## V$_{2}$ZnMg$_{2}$O$_{8}$ (space group Cmce, No. 64)
HSE06 results
energy of formation: -2.46 eV per atom

## β-strontium orthosilicate
r2SCAN, at 300 K with vibrations results
volume at 300 K with vibrations by r2SCAN: 14.18 Å³ per atom